DFT results

α-cristobalite SiO2(101) with 4.9 single silanols per nm², etch step (*O)3SiF + H2O(g) → (*O)2SiF(OH) + *OH (H2O breaking the Si-O back bond; biaxially strained by +2%), 1.70 nm² cell / rev-vdW-DF2//r2SCAN+rVV10 (remark: r2SCAN+rVV10 missed its lab check on barriers; a higher saddle may lie on the way) / activation barrier relative to the adsorbed reactants: 1.58 eV / relative TS energy (separated reactants = 0): 0.92 eV / back-reaction barrier: 0.58 eV
otherwise bare Ge(001)-(2×1), reaction SH* → S* + H* (decomposition of an adsorbed fragment; the group's H moves to a surface Ge atom that is bonded to its site, and its S atom bonds to a surface Ge atom that is two bonds from its site) at neighbouring atoms of two dimers in one row (Ge-SH and Ge-H), surface cell area 2.56 nm² / r2SCAN+rVV10 (remark: this method missed its lab check on barriers; a state with two lone dangling bonds may have a lower, spin-polarized form) / Ea: 1.14 eV / reverse barrier height Eb,rev: 0.85 eV
dimer-reconstructed Si(100)-(2×1) surface with each dimer atom capped by one Cl, etch step (*Si)2(*SiCl)SiCl + Cl(g) → (*Si)(*SiCl)SiCl2 + *Si• (Cl• breaking the Si-Si back bond; biaxially strained by -2%), surface unit cell of 1.14 nm² / rev-vdW-DF2//r2SCAN+rVV10 (remark: r2SCAN+rVV10 missed its lab check on barriers; a barrierless path may exist; a lower path may exist; semilocal DFT tends to lower or remove radicals' barriers; the saddle may be that of another motion) / barrier height above an intermediate: 0.25 eV
β-Si₃N₄(0001) slab with 6.0 NH₂ and 6.0 NH surface sites per nm², reaction N-H* + TiCp(NMe2)3 → N-Ti(C5H5)(NMe2)2* + HNMe2 (first ligand exchange), 1.50 nm² surface cell / r2SCAN+rVV10 (remark: this method missed its lab check on barriers) / energy barrier relative to the adsorbed reactants: 1.52 eV / relative energy of the TS (separated reactants = 0): 0.69 eV / reverse barrier from the adsorbed products: 0.06 eV
Si₀.₅Ge₀.₅(100)-(2×1) slab with every dimer atom bonded to a single F, etch step (*Ge)(*GeF)(*Si)SiF + F(g) → (*Ge)(*GeF)SiF2 + *Si• (F• breaking the Si-Si back bond), bonded neighbors of one Si in the initial state: F (1.59 Å), Si (2.36 Å), Ge (2.39 Å), Ge (2.47 Å), lateral cell area 1.22 nm² / rev-vdW-DF2//r2SCAN+rVV10 (remark: r2SCAN+rVV10 missed its lab check on barriers; a barrierless path may exist; its electronic state is in doubt; one random arrangement of the alloy; semilocal DFT tends to lower or remove radicals' barriers; the etchant has already bound at the start; the saddle may be that of another motion) / energy barrier from the start of the reaction path: 0.25 eV / transition-state energy vs. reactants at infinite separation: -3.19 eV